Computed values

| Crystal | Space group | Case | Functional | Remark | Result |
|---|---|---|---|---|---|
| amorphous InGaZnO_x (In/Ga/Zn molar ratio 4/2/3) | - | O atom (bonded to 1 In and 2 Zn; to 1 In, 1 Ga and 2 Zn without the defect; 3.22 Å from the defect) at interstitial H (charge -1; as a hydroxyl; nearest metals Zn at 2.3 Å, Ga at 2.5 Å, Zn at 2.6 Å, In at 2.8 Å and Zn at 2.9 Å) | r2SCAN | such values missed their lab check; a learned potential made the glass; it may ionize in a larger cell; metals trap two of the electrons, and in HSE06 such forms are almost never as stable as charge +1; includes a lasting rearrangement of the glass | oxygen-17 quadrupolar coupling C_Q 4.63 MHz; EFG asymmetry parameter η 0.55 |
| NiAl (nickel monoaluminide) | Pm-3m, no. 221 | (6 5 -1) surface, unreconstructed (110) vicinal | r2SCAN+rVV10 on rescaled PBEsol geometries | not checked against measurements | surface energy γ 2.17 J/m2 |
| beta-Si3N4 | P63/m | Fe on Si's site, charge +1, spin 5/2, about Cs symmetry, nucleus: Si with 4 N at 1.72 to 1.76 Å, 3.17 Å from the atom with the most spin | HSE06 | a state with opposed spins is lower; not HSE06's ground state; the isotropic part lacks core polarization | A_iso(²⁹Si) 4.30 MHz; A_dip(²⁹Si) (A∥ = A_iso + 2A_dip) -0.45 MHz |
| Al(CH3)3 on H-capped Ge(111) (one H per top Ge) | - | 0.80 intact molecules per nm² | rev-vdW-DF2//r2SCAN+rVV10 | not checked against measurements; counts from the monomer, though the vapour can be largely dimers | electronic adsorption energy ΔE_ads, exothermic negative -0.43 eV |
| Si_Sc substitutional defect at the Al3Sc(111)/Ru(0001) coincidence-lattice interface | - | Γ = 1/0.87 atoms/nm², 3:13 interface supercell, twisted by 16.1°, Ru lattice strained 2.7% and 2.7% | PBEsol | not checked against measurements; an idealized interface, with no sites tried inside the Ru; the solute relaxes over 1 Å off that site | segregation energy at the most stable site, relative to a substitutional site in bulk Al3Sc (negative = favorable segregation) -1.69 eV |
| disordered RuO2 layer on Ru(0001), with 3.8 OH per nm² (a model of ruthenium's native oxide) | - | tricarbonyl(trimethylenemethane)ruthenium adsorbed on a full inhibitor layer of acetic acid (bound by AcOH + OH* → C2H3O2* + H2O; 3.8 per nm²), less one molecule per cell,, 1.57 nm² cell | r2SCAN+rVV10 | one patch of a glass that a learned potential made; the reference layer relaxed to a lower form | nearest-neighbour distance from the molecule's O to surface H 2.25 Å; height of the precursor's Ru relative to the undisturbed layer's topmost non-H atom 0.0 Å; net molecular charge in the adsorbed state (Bader partitioning) 0.00 e |
| SnO2 | P42/mnm | slip by [110] on (001), between atomic planes 1.60 Å apart | r2SCAN | not checked against measurements; a relaxation didn't converge; the crystal came apart on this path, so it's no barrier to slip | unstable SFE with out-of-plane relaxation only 4772 mJ/m²; fraction of the full slip at which the generalized stacking fault energy peaks, relaxed only along the normal 0.4; ideal shear strength (atoms relaxed only normal to the slip plane) 34.13 GPa |
| freestanding (101)-oriented HfO2 thin film 8 cation layers thick, cut from the ferroelectric orthorhombic Pca2_1 phase | - | 1 by 2 cell, polar axis c, positive face gains 1 F⁻ and negative face has as many O swapped out for F per 73 Å² cell | r2SCAN+rVV10 | not checked against measurements | effective coordination number (ECN) in cation layer 7, counting from the positively polarised face 6.4; effective coordination number (ECN) in cation layer 8, counting from the positively polarised face 5.2 |
| W substituted at the Ru position in non-crystalline Ru50Zr50 | - | sample mean, one value per site | RPBE on r2SCAN geometries | not checked against measurements; a learned potential made the glass; sites were chosen for an easy hop of the host's atom | vacancy exchange barrier with a neighboring Ru vacancy 1.22 eV |
| the reaction SiHF3* → SiHF2* + F* on Si-terminated IrSi(011) (axes b < a < c) | - | - | rev-vdW-DF2 | not checked against measurements | ΔE of reaction with adsorbates at infinite separation -1.46 eV |
| EtCOOH adsorbed on bare CoSi2(111), ending in a Si-Co-Si trilayer | - | 0.91 intact molecules per nm² | rev-vdW-DF2 | at best metastable, as a reacted form is lower in r2SCAN+rVV10 | shortest bond length between an O atom of the adsorbate and an Si atom of the surface 1.84 Å |
| freestanding (001)-oriented ZrO2 thin film 6 cation layers thick, cut from the ferroelectric orthorhombic Pca2_1 phase | - | polar axis c, 1×2 cell, with 2 × (OH⁻ added on the positive face and H⁺ added on the negative face), doped with 1 Al for Zr and 1 interstitial H per 53 Å² cell, dopants in the outermost cation layer at the polarization's negative face | LDA on r2SCAN+rVV10 geometries | not checked against measurements; sensitive to the arrangement of H | vacuum-level offset of the doped film minus that of the undoped film (positively polarized surface relative to negatively polarized surface) -1.37 eV |
| amorphous-phase InGaZnO4 | - | Zn atom (bonded to 4 O at 1.93 to 2.13 Å), defect-free quenched configuration #4 | r2SCAN with semicore states | such values missed their lab check; a learned potential made the glass | ⁶⁷Zn quadrupole coupling C_Q (eQV_zz/h) 24.4 MHz |
| 3-layer stack of InSe in AbbA BccB AbbA stacking | - | stacking written from the bottom layer up, anion sites capitalized, field D/ε0 applied normal to the layers, positive toward the top, no relaxation in the field | LDA | not checked against measurements | αzz/ε_0 (out-of-plane electronic polarizability per area, from the slope of potential step vs. field) 21.92 Å |
| the gas-phase reaction SiH2I2 + H2O → SiH2I(OH) + HI | - | - | PBE0-D3(BJ) | - | absolute value of the TS imaginary frequency 97 cm⁻¹; r‡(O···H), breaking 1.057 Å; r‡(Si···I), breaking 3.046 Å; I···H separation in the TS structure for the nascent bond 2.113 Å; Si···O separation in the TS structure for the nascent bond 1.778 Å |
| gas-phase reaction MoOF4 + HOSiH2OSiH2OH → MoO(OSiH2OSiH2OH)F3 + HF | - | second reactant: a molecular model of a pair of neighbouring silanols; surface modeled: silica | ωB97X-D3(BJ) | - | length of the reacting Mo–F bond in the first reactant 1.84 Å; Mayer bond order (MBO) of the reactive Mo–F bond in the first reactant 0.90; Hirshfeld partial charge on the Mo atom of the first reactant 1.13 e; internuclear distance of the reacting H–O bond in the second reactant 0.97 Å; Mayer bond order of the reacting H-O bond in the second reactant 0.93 |
| single gas-phase pair of neutral Cr and Lu atoms | - | lowest potential curve found, separated-atom asymptote set to zero | scalar-relativistic PBE0 | not checked against measurements | interaction potential at an internuclear distance of 2.2 Å 0.153 eV; interaction potential at an internuclear distance of 2.4 Å -0.382 eV |
| intermediate in the aqueous cleavage of the Ge-F bond of Ge(OH)3-F by HCl | - | 3 further explicit waters, etchant at 1 mol/L, its parts already together, associative path; at this point: adduct | ωB97M-V/SMD//B3LYP-D4 | - | Ge(central)–F(leaving) Wiberg index 0.48; IAO partial charge of the central Ge 1.66 e; net atomic charge of the leaving F from IAO population analysis -0.61 e; Wiberg bond order of the new Ge–Cl bond 0.57 |
| fluorine-terminated bixbyite-type In2O3(111) with a F surface density of 3.4 nm⁻² | - | reaction In* + F* + SiCl4(g) → InCl* + SiFCl3(g) at a top In atom (originally bonded to 3 O and 3 F), periodic surface cell, 1.78 nm² in area | r2SCAN+rVV10 | not checked against measurements | ligand-uptake reaction energy -0.93 eV |
| amorphous Al2O3 with 7.2 OH per nm² | - | trichloro(cyclopentadienyl)hafnium adsorbed, 1.11 nm² cell, gas at 10 Pa | transition-state theory on HSE06-D3(BJ)//r2SCAN+rVV10 | not checked against measurements; includes a surface proton's move; one patch of a glass that a learned potential made; the slab has a lower form | common logarithm of the fraction of sites occupied by the intact molecule at equilibrium at 250 °C, disregarding reactions 0.0 |
| clean W(110) surface | - | reaction ethanedithiol → C2H5S2* + H* (by S-H scission; ethanedithiol = 1,2-ethanedithiol), 1.13 nm² of surface per supercell | RPBE//r2SCAN+rVV10 | not checked against measurements | reaction energy with the products still adsorbed, referenced to the separated reactants -2.84 eV |
| TiC (titanium carbide) | Fm-3m, no. 225 | H_{i} diffusion, highest-energy TS for 3D migration, H coordination: 4 C + 4 Ti | r2SCAN | - | minimum H-C distance 1.89 Å; minimum H-Ti distance 1.92 Å; distance between the H atom and the closest Ti site of the perfect lattice 1.88 Å; H jump distance 1.29 Å |
| clean (101) surface of anatase TiO2 | - | etch step NF3(g) → F (on 1 Ti) + F (on 2 Ti) + NF (on 1 O), which frees NOF (NF3 breaking its N-F bond), periodic surface cell, 1.16 nm² in area | HSE06-D3(BJ)//r2SCAN+rVV10 | not checked against measurements | activation barrier relative to the adsorbed state 1.08 eV; relative energy of the transition state, with the separated reactants as zero 0.73 eV; reverse barrier 4.37 eV; Ea,overall (largest rise from any state to a later one) 1.08 eV |
| CH3CCH3* → CH3CCH2* + H* on the Si-terminated tetragonal WSi2(112) surface | - | - | RPBE//rev-vdW-DF2 | - | activation energy (Ea) relative to the adsorbed reactant state 0.73 eV |